First-principles data

crystal & space group & system & method & result \\
\hline
Y$_3$ScO$_6$ & Cmc2$_1$ & Zr$_\text{Sc}$ defect & r²SCAN with HSE06 band edges & unpaired electrons (charge +1) 0.00; unpaired electrons (charge 0) 1; unpaired electrons (charge -1) 2 \\
Sr$_2$Co$_2$O$_5$(0 1 0) surface & Cc & terminated by 2 O, with O beneath, from the bulk band edges & r²SCAN & electron affinity 4.36 eV \\
Bi$_2$MgSe$_4$ & R$\bar{3}$m & Pb$_\text{Bi}$ defect & r²SCAN+rVV10 with HSE06 band edges & transition level above valence band (0/-1) 0.01 eV; transition level below conduction band (0/-1) 1.19 eV \\
MoSi2-type FeAl2 & I4/mmm & (110) surface, ending in FeAl2 over FeAl2 & r²SCAN & outer atoms move out from slab middle (Fe) 0.03 Å; outer atoms move out from slab middle (Al) 0.07 Å \\